{"compound": "gaseous Si(SiMe3)Cl2", "system": "name: dichloro(trimethylsilyl)silicon", "method": "ωB97M-V without VV10//ωB97X-D3(BJ)", "dipole moment μ [D]": 3.01}
{"compound": "Sn_Co defect 0.7 Å beneath the Si-terminated (111) surface of CoSi2", "system": "structural relaxation displaces tin from the site", "method": "rev-vdW-DF2", "z(Sn) − z(top atoms of clean surface) [Å]": 1.61, "off-center displacement of Sn [Å]": 2.29, "distance between Sn and the closest Si atom [Å]": 2.73, "net charge on tin (Bader partitioning) [e]": 0.34, "max. host atom displacement [Å]": 0.12}
{"compound": "conversion of surface-bound Zn(C2H5) and IrF6 into surface-bound Zn(C2H5)F and IrF5 on Ir(111)", "method": "harmonic transition-state theory on optB88-vdW//rev-vdW-DF2", "remark": "the same calculation in rev-vdW-DF2 missed its lab check on barriers; a lower minimum lies just before the saddle", "log10 of the forward rate coefficient in s⁻¹ per surface site at 200 °C, for unit coverages of the reactants": 6.5, "log10 of the forward rate coefficient in s⁻¹ per surface site at 300 °C, for unit coverages of the reactants": 7.6, "log10 of the forward rate coefficient in s⁻¹ per surface site at 400 °C, for unit coverages of the reactants": 8.4}
{"compound": "Si(100)-(2×1), with one OH and one H on each dimer, and every OH on the same side of the row", "system": "reaction OH* + aniline → NHPh* + H2O, 1.18 nm² cell, gas at 10 Pa", "method": "transition-state theory on optB88-vdW//r²SCAN+rVV10", "remark": "r2SCAN+rVV10 missed its lab check on sticking probabilities; with estimated vibrations", "log10(net TOF / s⁻¹) at 150 °C, without competing reactions": -9.5, "log10(net TOF / s⁻¹) at 250 °C, without competing reactions": -8.0, "log10(net TOF / s⁻¹) at 350 °C, without competing reactions": -7.0, "log10(net TOF / s⁻¹) at 450 °C, without competing reactions": -6.2}
{"compound": "interstitial N at the Σ3 (111)[1-10] symmetric tilt grain boundary in fluorite NiSi2", "system": "1 solute atom per 0.88 nm²", "method": "RPBE", "remark": "not checked against measurements", "Rice-Wang embrittlement energy per solute atom, signed negative for embrittlers and positive for cohesion enhancers, solute not redistributed after cleavage [eV]": 0.17}
{"compound": "gas-phase reaction Nb(OMe)5 → NbH(OMe)4 + HCHO", "method": "ωB97M(2)//PBE0-D3(BJ)", "remark": "not checked against measurements; the saddle lies below the separated products", "single-step enthalpy barrier at 298 K [kJ/mol]": 195.5}
{"compound": "a-InGaZnO4 at a low density of 4.75 g/cm³", "system": "O atom (neighbours Ga at 1.91 Å (which has 4 O), Zn at 2.02 Å (4 O), In at 2.18 Å (4 O), In at 2.21 Å (5 O); 3.13 Å from the defect) at an O vacancy holding one H (charge 0; as H on metal; the missing O was bonded to 1 In, 1 Ga and 1 Zn; nearest metals In at 1.7 Å, Zn at 2.2 Å, Zn at 3.2 Å, In at 3.4 Å and Ga at 3.4 Å)", "method": "HSE06 on r²SCAN geometries", "remark": "a learned potential made the glass; this form is never the stable one in HSE06", "l = 0 component of the spin population in the atom's PAW augmentation sphere [electrons]": 0.007, "atomic p spin population (PAW sphere) [electrons]": 0.054}
{"compound": "the gas-phase dissociative ionization e⁻ + BI → B⁺ + I + 2 e⁻", "method": "CCSD(T)//ωB97X-D3(BJ)", "remark": "not checked against measurements", "minimum energy thermochemically required for the reaction at 0 K [eV]": 11.59}